Calculated properties

Within GGA-PBEsol, Ag4 S1 Se1 Si2 Te4 in Cm, No. 8 is found to have a mean atomic volume of 26.6 Å³/atom.
KMg4Bi3 in R-3m was studied in GGA-PBEsol, where its mean atomic volume equals 31.7 Å³/atom.
Co3Ni2Al5 in P4/mmm was studied in GGA-PBEsol, where its mean atomic volume equals 11.4 Å³/atom.
Within PET-OMat-S (machine-learned potential), Co2Ni in I4/mmm is found to have a mean atomic volume of 10.8 Å³/atom.